LaScS3 in Pnma, Mg on Sc's site
functional: the study of a defect (r²SCAN, against HSE06's band edges)
ΔE$_f$ of the defect at midgap under optimal growth conditions for its formation: 0.51 eV

pseudowollastonite-type SrGeO$_3$
functional: r²SCAN+rVV10
DOS effective mass of electrons m$_{de}$: 0.45 m_e
hole density-of-states effective mass: 5.94 m_e
minimum interband spacing to the next-higher band over near-edge electron states: 1.27 eV
lightest principal electron mass: 0.45 m_e
largest principal value of the conduction-band effective mass tensor: 0.46 m_e
energy separation between the CBM and the opposite-spin conduction band edge: 0.00 eV

Pr2TiN3 in C2/c, (10-1) surface
functional: r2SCAN meta-GGA
WF: 2.3 eV

vaterite-type YBO3 in C2/c, (010) surface
functional: r2SCAN meta-GGA
valence band maximum below the vacuum level: 6.4 eV

C14 Ni$_3$Ti$_2$Si
functional: r2SCAN meta-GGA
volume per atom: 12 A^3/atom

Ni3AuN in P63/mmc
functional: r2SCAN meta-GGA
volume per atom: 11 A^3/atom

W7S22 in P1
functional: r²SCAN+rVV10
ΔE$_f$: -0.6 eV/atom

thulium nickel carbide TmNiC$_2$ in Amm2, No. 38
functional: r2SCAN meta-GGA
density ρ: 9.04 g/cm³
decomposition energy (negative if stable): -70 meV/atom
total density of states (TDOS) at E$_F$: 0.23 per eV per atom

aluminum antimonide AlSb$_2$ in Cmc2$_1$, No. 36
functional: the study of doping limits (r²SCAN+rVV10, against HSE06's band edges)
p-type Fermi level limit above E$_v$: -0.29 eV
n-type doping limit below the CBM: -0.10 eV
doping limit (lesser of n-type and p-type): -0.29 eV

Ca$_2$ThMoO$_{12}$AsP in I4$_1$md, No. 109
functional: r²SCAN+U, scaled to measurement
Mn²⁺ luminescence energy from r2SCAN+U: 2.29 eV

Ir2Ga2Sn in P-4c2, (113) surface
functional: r2SCAN meta-GGA
surface formation energy: 1.4 J/m²

cerium silicide CeSi$_2$ in P6/mmm, No. 191
functional: r2SCAN meta-GGA
ΔE$_f$: -0.7 eV/atom
expt.: CeSi2 (I41/amd): formation enthalpy = -50 kcal/mol (298 K)

ordered Mg$_{0.2}$Cd$_{0.8}$O in I4/m, No. 87
functional: DD-RSH-CAM with spin-orbit coupling
calculated energy band gap: 2.0 eV

Fe-Ni-Al compound Fe$_4$Ni$_5$Al$_{10}$ in P4/m, No. 83
functional: r2SCAN meta-GGA
magnetic moment per atom: 0.0 μB per atom

nickel aluminum selenide Ni$_4$Al$_7$Se$_2$ in R$\bar{3}$m, No. 166, (0001) surface, no spin
functional: r2SCAN meta-GGA
surface formation energy: 0.0 J/m²

BaTaO3 in Pm-3m
functional: r2SCAN meta-GGA
density ρ: 8.88 g/cm³
decomposition energy (negative if stable): 40 meV/atom
cohesive energy of the solid: 6.85 eV/atom
total density of states (TDOS) at E$_F$: 0.23 per eV per atom